DFT results

We ran r2SCAN ΔSCF on Sc replacing Hf neighboring Y replacing Hf in baddeleyite-type hafnium oxide (charge 0, atom: O with 1 O at 1.49 Å, 1 Sc at 2.11 Å and 1 Hf at 2.21 Å, 2.1 Å from the defect) (remark: such values missed their lab check) and found that its O 1s core-level shift relative to the same site in the perfect crystal is 2.45 eV, its O 1s core-level binding energy shift relative to the average over O sites in the perfect crystal is 2.21 eV, its initial-state contribution to the O 1s core-level shift relative to the same site in the perfect crystal is 2.42 eV and its final-state contribution to the O 1s core-level shift relative to the same site in the perfect crystal is 0.03 eV.